Calculated properties

Formula & Space group & System & Method & Remark & Result \\
\hline
AlB$_2$ (aluminum diboride) & No. 191 & - & DFT-LDA & - & DOS near E$_F$ (about ±0.4 eV) 0.125 states/eV per atom \\
K$_2$AuCl$_4$ & No. 123 & - & HSE06 hybrid DFT & doubtful: a missing or small moment may come from starting with too little spin, or none & DOS near E$_F$ (about ±0.4 eV) 0.328 states/eV per atom \\
V2Nb2MoWP6 & R3 & - & HSE06 hybrid DFT & - & DOS near E$_F$ (about ±0.4 eV) 0.369 states/eV per atom; ω$_{max}$(Γ) of the simulation cell 455.4 1/cm \\
MnGaSn & No. 107 & under biaxial strain of +1.5% in the (001) plane, other dimensions fixed & mBEEF & - & DOS near E$_F$ (about ±0.4 eV) 0.552 states/eV per atom; largest local magnetic moment (spin contribution) 3.914 μB \\